Computed values

* ordered Sn0.1Ge0.3Si0.6 in Imm2, -3% biaxial strain in the (100) plane: GFN1-xTB (tight binding) volume 22.7 Å³/atom
* K2CdSiO4 in I-4: vdW-DF3-opt2 volume 15.7 Å³/atom